We ran r2SCAN on VNiRuGe [I-4m2] and found that its mean interband ε″ (800–2500 nm) is 44. When Ag6Au5Zn [C2/m] is calculated with r2SCAN, the mean interband ε″ (800–2500 nm) is 17. When Ba4SrBi3O12 [Im-3m] is calculated with r2SCAN, the mean interband ε″ (800–2500 nm) is 0.37. We ran r2SCAN on HfAs2 [P4/nmm] and found that its mean interband ε″ (800–2500 nm) is 17.